Formula & Space group & Case & Functional & Remark & Result & lab value \\
\hline
MgCdSSe & Pmc21 & (010) surface, 7.2 Å film & HSE06+BSE & - & exciton binding energy (lowest direct state) 0.832 eV; photon energy of the first optically allowed exciton resonance 2.113 eV & - \\
La2SiO5 & P21/c & - & r2SCAN0 & - & computed widest DOS gap near the Fermi level E$_{F}$ 7.196 eV; computed occupied-unoccupied gap 7.196 eV & optical gap = 4.94 eV (undoped, indirect-allowed Tauc plot, diffuse reflectance) \\
Nb$_{3}$MoCo$_{8}$ & P3m1, trigonal & Co-site Cu (site 4 of 4), 12.5% Cu-doped & SCAN+rVV10 & - & DOS within ~0.4 eV of E$_{F}$ 1.038 states/eV per atom; spin polarization around the Fermi energy -15.55 %; cell spin magnetic moment 12.93 μ_B; largest single-site spin moment (m$_{max}$) 1.788 μ_B & - \\
CdZn4S2Se3 & R3m & (11-20) surface, 7.9 Å film & mBEEF & - & E$_{vac}$ − E$_{VBM}$ 6.3 eV & - \\
CdZnSSe & Pmn2$_{1}$, orthorhombic & (110) face, 14.0 Å thick layer & HSE06 & - & average nearest-neighbor distance 2.393 Å; slab thickness between the outermost nuclei 12.20 Å; smallest interatomic separation 2.298 Å & - \\
CaCuBi & P6$_{3}$mc, hexagonal & Bi-site Sb, 1-in-8 replacement & PBEsol & - & unit cell dimension a 4.563 Å; c lattice constant 7.609 Å; average distance from the impurity site to the 10 nearest atoms 3.060 Å; atomic volume change ΔΩ/Ω$_{0}$ -0.333 % & - \\
nickel diselenide & I4$_{1}$/amd, tetragonal & Ni-site Sn, 1-in-8 replacement & HSE06 & - & DOS within ~0.4 eV of E$_{F}$ 0.187 states/eV per atom & - \\
LiCdInSe$_{3}$ & Cm, monoclinic & - & MACE-MPA-0 (machine-learned potential) & - & wavenumber of the lowest-lying optical phonon at the Brillouin zone centre (negative if imaginary) 42.75 cm⁻¹ & - \\
iridium & P6$_{3}$/mmc, hexagonal & (0001) face, 6.6 Å thick layer & r2SCAN & - & surface energy γ 2.6 J m-2 & - \\
CsRbCdSnTe$_{4}$ & I222, orthorhombic & - & PET-MAD-S 1.6+D3(BJ) (machine-learned potential) & - & enthalpy of mixing ΔH$_{mix}$ from the I$\bar{4}$2m end members Rb$_{2}$CdSnTe$_{4}$ and Cs$_{2}$CdSnTe$_{4}$ 3.824 meV/atom & - \\
TaMo$_{3}$SeS$_{5}$Te$_{2}$ & Cm, monoclinic & - & rVV10 & - & DOS within ~0.4 eV of E$_{F}$ 0.358 states/eV per atom; enthalpy of mixing ΔH$_{mix}$ from the Cm end members TaMo$_{3}$Se$_{6}$Te$_{2}$ and TaMo$_{3}$S$_{6}$Te$_{2}$ -7.713 meV/atom & - \\
Ti$_{2}$Ni$_{2}$Sn & P4$_{2}$/mnm, tetragonal & (100) face, 6.7 Å thick layer & HISS & doubtful: it includes the strain energy of another functional's geometry & surface energy γ 2.1 J m-2 & - \\
nevskite (bismuth monoselenide) & - & Bi-site Ag (site 2 of 3), 1-in-18 replacement & rVV10 & - & computed occupied-unoccupied gap 0.000 eV & - \\
GaSb & I-4m2 & (100) surface, 5.5 Å film & HSE06 & doubtful: it includes the strain energy of another functional's geometry & surface energy γ 0.2 J m-2 & - \\
LaZrGe & P4/nmm & neutral Zr-on-La antisite, 24-atom cell, from the pure elements & LDA & doubtful: it includes the strain energy of another functional's geometry & formation energy 0.9 eV & - \\
Pt$_{7}$Cu & Fm$\bar{3}$m, cubic & Cu-site Li, 1-in-4 replacement & PBEsol & - & substitutional energy -1.3 eV & - \\
Zn2CdTe3 & Cmc21 & - & r2SCAN & - & computed bandgap energy 1.6 eV & - \\
yttrium sulfide & Pnma, orthorhombic & - & optB88-vdW+SOC & - & computed widest DOS gap near the Fermi level E$_{F}$ 0.700 eV; computed occupied-unoccupied gap 0.700 eV & Y2S3 (monoclinic, P21/m): band gap = 2.58 eV \\
SrMg$_{2}$PtSi & I4mm, tetragonal & (100) face, 11.0 Å thick layer & HSE06 & - & DOS within ~0.2 eV of E$_{F}$ 0.462 states/eV per atom & - \\
ScHfSb & P4/nmm & - & optB88-vdW & - & DOS within ~0.4 eV of E$_{F}$ 0.831 states/eV per atom & - \\
Si$_{2}$CGe & Fmm2, orthorhombic & (110) face, 9.7 Å thick layer & HSE06 & - & computed E$_{g}$ (direct) 0.896 eV & - \\
chromium aluminum carbide & R3m, rhombohedral & Cr-site Ti (site 2 of 2), 1-in-14 replacement & r2SCAN+rVV10 & - & substitutional energy -1.4 eV & - \\
Hf$_{2}$AlN & R$\bar{3}$m, rhombohedral & (11$\bar{2}$0) face, 4.7 Å thick layer & HSE06 & - & DOS within ~0.2 eV of E$_{F}$ 0.361 states/eV per atom & - \\
Co$_{2}$Pt$_{3}$Mn$_{4}$ & C2/m, monoclinic & - & r2SCAN & doubtful: it includes the strain energy of another functional's geometry & formation energy -0.2 eV per atom & - \\
SrAu2AgZn2 & P-3m1 & - & SevenNet-l3i5 (machine-learned potential) & - & Voigt–Reuss–Hill shear modulus 10.45 GPa; E$_{Hill}$ 29.57 GPa; elastic tensor component C$_{11}$ 94.27 GPa; elastic tensor component C$_{12}$ 72.18 GPa; elastic tensor component C$_{13}$ 44.64 GPa; elastic tensor component C$_{33}$ 55.13 GPa & - \\
C38-type manganese aluminum germanide & - & Ge-site In, 1-in-8 replacement & r2SCAN & - & unit cell dimension a 3.881 Å; c lattice constant 6.031 Å; average distance from the impurity site to the 9 nearest atoms 2.721 Å; atomic volume change ΔΩ/Ω$_{0}$ 2.049 % & - \\
HfIn$_{2}$ & Cmmm, orthorhombic & - & PET-OMat-S (machine-learned potential) & - & Voigt–Reuss–Hill shear modulus 39.50 GPa; E$_{Hill}$ 102.0 GPa; VRH Poisson's ratio 0.291; polycrystalline longitudinal sound velocity 3.632 km s⁻¹; aggregate shear-wave velocity V$_{S}$ 1.971 km s⁻¹; Debye temperature Θ$_{D}$ from the average sound velocity 232.9 K & - \\
Ti$_{4}$CoBi$_{2}$ & I4/mcm, tetragonal & - & HSE06 & - & DOS within ~0.4 eV of E$_{F}$ 0.523 states/eV per atom & - \\
CuGaCr4S8 & F-43m & neutral Cu-on-S antisite (next to 3 Cr and 1 Cu), 28-atom cell & PBEsol & not the ground state & DOS within ~0.4 eV of E$_{F}$ 0.251 states/eV per atom; spin polarization around the Fermi energy -35.09 %; cell spin magnetic moment 23.05 μ_B; largest single-site spin moment (m$_{max}$) 2.669 μ_B & - \\
dicopper tin trisulfide & Cmc2$_{1}$, orthorhombic & - & HSE06 & - & computed E$_{g}$ (direct) 0.768 eV & - \\
YZr$_{2}$N$_{3}$ & I4/mmm, tetragonal & (001) face, 7.0 Å thick layer & HSE06 & doubtful: it includes the strain energy of another functional's geometry & surface energy γ 1.8 J m-2 & - \\
Cs$_{4}$LiNi$_{5}$S$_{8}$ & Cm, monoclinic & distant dopant pair & HSE06 & doubtful: the moment doesn't fit the electron count, so bands are partly filled on this k-mesh & computed widest DOS gap near the Fermi level E$_{F}$ 1.434 eV; computed occupied-unoccupied gap 0.000 eV; cell spin magnetic moment 1.5 μ_B; largest single-site spin moment (m$_{max}$) 0.286 μ_B & - \\